[vdW-DF2] C8PbSi7 [#216]: average volume per atom = 11.8 Å3/atom
[SCAN+rVV10] GeSi2 [#164], biaxial ε_∥ = +3%, (0001) plane: average volume per atom = 21.6 Å3/atom
[HSE06] Au2PdZn [#119]: DOS within ~0.2 eV of E_F = 0.203 states/eV per atom, mean Fermi velocity ⟨v_F⟩ = 13.23 10⁵ m/s
[r2SCAN] CaCu4P2 [#166], biaxial ε_∥ = -0.5%, (0001) plane: lowest zone-center optical phonon frequency (negative if imaginary) = 84.98 1/cm
[HISS] Au5Sn [#155], at 20 GPa: lowest zone-center optical phonon frequency (negative if imaginary) = 54.39 1/cm
[HSE06+D3(BJ)] ordered ReS1.5Se0.5 [#6]: ΔE_f = -0.49 eV atom⁻¹
[r2SCAN] Al3PdSr2 [#187]: DOS within ~0.4 eV of E_F = 0.597 states/eV per atom, maximum zone-centre vibrational frequency of the computational cell = 372.2 1/cm
[PET-OMAD-S (machine-learned potential)] CaLi4N2 [#141]: Hill shear modulus = 39.84 GPa, Young's modulus (Voigt–Reuss–Hill average) = 97.85 GPa, elastic stiffness coefficient c11 = 161.9 GPa, elastic stiffness coefficient c12 = -2.35 GPa, elastic stiffness coefficient c13 = 22.62 GPa, elastic stiffness coefficient c33 = 130.1 GPa